{"formula": "ScGaInBN4", "sg": "Pm", "xc": "GGA-PBEsol", "wavenumber of the lowest-lying optical phonon at the Brillouin zone centre (negative if imaginary) [cm-1]": -466.9, "mean electronic dielectric constant ε∞": 7.259, "n_avg (long-wavelength limit, mean over directions)": 2.694}
{"formula": "tetragonal MnNi5Fe2", "sg": "I4/mmm", "xc": "PET-OMat-S (machine-learned potential)", "wavenumber of the lowest-lying optical phonon at the Brillouin zone centre (negative if imaginary) [cm-1]": 147.6}